- TaAlW2 (Fm-3m): rMS-RPBEl average volume per atom 16.0 Å³ per atom